Computed values

## ordered TiSi<sub>0.5</sub>Ge<sub>0.5</sub> (Pmmm)
GGA-PBEsol results
electronic DOS in a window of about ±0.4 eV centered on the Fermi energy: 0.667 states/eV per atom

## GeS<sub>2</sub>Sc<sub>2</sub>Se<sub>2</sub> (Imm2)
GGA-PBE results
remark: doubtful
harmonic mean of the directional hole effective masses: 0.557 m_0

## Ge<sub>2</sub>Si<sub>4</sub>W<sub>3</sub> (C2/m), (100) surface, slab thickness = 6.0 Å
r2SCAN+SOC results
computed E<sub>gap</sub>: 0.00 eV

## rhombohedral Ni<sub>3</sub>S<sub>2</sub>, (10-11) surface, slab thickness = 8.1 Å
r²SCAN results
remark: doubtful: it includes the strain energy of another functional's geometry
surface energy σ: 0.82 J/m2

## CdSSeSn (R3m)
HSE06@PBE results
computed E<sub>gap</sub>: 0.81 eV

## Heusler LiPd2Ge (Fm-3m), neutral Pd vacancy, 32-atom cell
r²SCAN results
electronic DOS in a window of about ±0.4 eV centered on the Fermi energy: 0.384 states/eV per atom

## CrW<sub>4</sub> (R-3m)
PET-OMat-S (machine-learned potential) results
elastic stiffness constant C<sub>44</sub>: 128.0 GPa
VRH Poisson's ratio: 0.300
isotropic aggregate V<sub>P</sub>: 5.106 km/s
transverse wave speed c<sub>T</sub> in a polycrystalline solid: 2.729 km/s
elastic Debye temperature θ<sub>D</sub>: 365.2 K

## ordered Ge<sub>1.5</sub>Si<sub>1.5</sub>N<sub>4</sub> (P-6), substitutional O impurity at the N site (O<sub>N</sub>) (next to 3 Si), substitution level 1/16
SevenNet-0 (machine-learned potential) results
substitutional energy: -1.47 eV

## NiAs-type TeZr, (11-20) surface, slab thickness = 3.7 Å
GGA-PBE results
vacuum work function: 3.83 eV

## CInTiZr (P-6m2), neutral N at an interstitial site (N<sub>i</sub>), 32-atom supercell, referenced to the pure elements
LAK results
remark: doubtful: it includes the strain energy of another functional's geometry
formation enthalpy: 0.18 eV

## BNb, (001)-oriented film, ≈8 Å thick, Nb → V substitution at the outermost Nb sites
GGA-PBE results
computed E<sub>gap</sub>: 0.00 eV

## rock-salt LaSb (Fm-3m), neutral Sb interstitial, 32-atom cell
r²SCAN results
remark: doubtful
electronic DOS in a window of about ±0.4 eV centered on the Fermi energy: 0.321 states/eV per atom

## ordered NbS<sub>1.5</sub>Se<sub>0.5</sub> (P-6m2)
optB88-vdW results
remark: doubtful
electronic DOS in a window of about ±0.4 eV centered on the Fermi energy: 0.706 states/eV per atom

## bcc Fe (Im-3m), (111) surface, slab thickness = 5.6 Å
GGA-PBEsol results
electronic DOS in a window of about ±0.2 eV centered on the Fermi energy: 1.532 states/eV per atom
spin polarization ratio near the Fermi energy: 3.21 %
max. atomic spin moment m<sub>s</sub>: 2.708 μ_B

## RuIr (R-3m), (11-20) surface, 6.7 Å film
GGA-PBEsol results
avg. NN distance r<sub>NN</sub>: 2.570 Å
slab thickness between the outermost nuclei: 5.111 Å
shortest interatomic distance: 2.552 Å

## N<sub>2</sub>SiZn (R3m), (11-20) surface, slab thickness = 7.7 Å
GGA-PBE results
computed lowest direct band-gap energy E<sub>dir</sub>: 1.207 eV

## NbO<sub>3</sub>SeTa (P31m)
r²SCAN results
electronic DOS in a window of about ±0.4 eV centered on the Fermi energy: 0.646 states/eV per atom

## Br<sub>3</sub>In (C2/m), freestanding sheet, 1 layer thick
HSE06@PBE results
computed E<sub>gap</sub>: 4.03 eV

## Ni2In3 (P-3m1), (10-10) surface, 3.8 Å film
GGA-PBEsol results
electronic DOS in a window of about ±0.2 eV centered on the Fermi energy: 0.894 states/eV per atom

## FeLa<sub>3</sub>O<sub>6</sub> (R3)
GGA-PBEsol results
lattice parameter a: 5.926 Å
lattice constant c: 14.55 Å

## Al<sub>3</sub>AsSb<sub>2</sub> (Imm2)
PBE+D3(BJ) results
computed E<sub>gap</sub>: 1.07 eV

## ordered Sn<sub>0.2</sub>Si<sub>0.8</sub>C (I-4), neutral Sn on the C site (Sn<sub>C</sub>) (next to 4 Si), 40-atom supercell, referenced to the pure elements
PET-OMat-S (machine-learned potential) results
formation enthalpy: 6.27 eV

## CN<sub>2</sub>Ta<sub>6</sub> (P312)
r²SCAN results
electronic DOS in a window of about ±0.4 eV centered on the Fermi energy: 0.290 states/eV per atom
modulus of rigidity (Hill average): 156.1 GPa
E<sub>VRH</sub>: 398.4 GPa
highest phonon frequency at q = 0 for the cell used in the calculation: 680.8 1/cm
VRH Poisson's ratio: 0.276
isotropic aggregate V<sub>P</sub>: 5.718 km/s

## GaAlP2 (I-42d), (110) surface, 9.6 Å film
GGA-PBEsol results
surface energy σ: 0.95 J/m2